Simulation summary

PBE predicts that V6Cu2CO (space group P4/mmm) (+3% biaxial strain in the (001) plane, other dimensions held) has an average DOS within approximately ±0.2 eV of the Fermi level of 1.131 states/eV per atom and a direction-averaged in-plane stress σip (positive for tension) of 11.59 GPa.
GFN1-xTB (tight binding) gives trigonal C₅GeSi₅Sn (space group P3m1, no. 156) (ε_biax = +0.5% in the (0001) plane) a calculated bandgap of 0.00 eV.
SevenNet-l3i5 (machine-learned potential) predicts that a 2D form of MoS₂ (both in-plane lattice constants changed by +0.8%) has a lowest zone-centre optic mode frequency (negative when imaginary) of 243.9 1/cm.
PBEsol gives rhombohedral Al₆GaN₇ (space group R3m, no. 160) a unit-cell parameter a of 3.108 Å, a c of 53.28 Å, a ρ of 3.685 g/cc, a mean NN distance of 1.897 Å, a d_min(Ga–first shell) of 1.923 Å and a maximum distance from Ga to its first-shell neighbors of 1.954 Å.
r2SCAN predicts that CaMn2Si4O12 (space group C2) has an atomic volume of 11.2 Å³/atom.
PBEsol predicts that MgZnO2 (space group Cm) (+0.75% biaxial strain in the (001) plane) (remark: without LO-TO splitting) has a highest Γ-point phonon frequency of 540 1/cm.
r2SCAN+rVV10 gives monoclinic CoGePt₃Si₃ (space group Pm, no. 6) ((001) biaxial strain, ε∥ = -1.5%, ε⊥ = 0) a calculated bandgap of 0.00 eV.
HSE06 predicts that orthorhombic ordered GaP₀.₇₅As₀.₂₅ (space group Amm2, no. 38) (using the Ga₄P₃Sb cell parameters) has a calculated minimum direct band gap of 1.491 eV.
PBEsol gives orthorhombic Co₂Fe₅NiPd₂ (space group Amm2, no. 38) (uniaxial strain ∥ [100]: +1%) a unit-cell parameter a of 2.714 Å, a b lattice parameter of 4.127 Å, a c of 21.34 Å, a ρ of 9.290 g/cc, a mean NN distance of 2.428 Å and a d_min(Co–first shell) of 2.331 Å.
SevenNet-0 (machine-learned potential) predicts that trigonal ordered MgS₀.₅Se₀.₅ (space group P3m1, no. 156) has an enthalpy of formation of -1.32 eV per atom.
WC predicts that CoAg (space group R-3m) has a net spin moment of 0.89 μ_B/atom.
LDA gives trigonal Bi₂Pb₂Se₅ (space group P3̄m1, no. 164) an atomic volume of 27.5 Å³/atom.
r2SCAN gives tetragonal As₂MgSn (space group I4̄2d, no. 122) (using the MgGeAs₂ cell parameters) an elastic stiffness c33 of 89.43 GPa, an elastic stiffness c44 of 35.51 GPa, a Hill-averaged Poisson ratio of 0.384, a polycrystalline longitudinal sound velocity of 4.795 km s⁻¹, a S-wave velocity of the polycrystalline material of 2.083 km s⁻¹ and a Debye temperature ΘD from the average sound velocity of 240.7 K.
vdW-DF predicts that monoclinic B₂CoNi (space group P2₁/m, no. 11) (uniaxial strain ∥ [100]: -0.5%) has an average DOS within approximately ±0.2 eV of the Fermi level of 0.491 states/eV per atom.
PBEsol gives Li2BeSiO4 (space group C2221) (-0.5% biaxial strain in the (001) plane) a mh* (harmonic average over directions) of 2.132 m0, a strain energy Es of 0.325 meV per atom and a direction-averaged in-plane stress σip (positive for tension) of -0.814 GPa.
HSE06 predicts that a 2D form of MoSSe₃Sn has a calculated bandgap of 0.00 eV.